DFT results

Q: What does r2SCAN meta-GGA give for La2 Ni1 Zn1 [Amm2, no. 38]?
A: The bulk modulus K is 42 GPa.

Task: estimate the r2SCAN+U result for Co1 Ni4 O8 [C2/m, no. 12].
Answer: bulk modulus K 133 GPa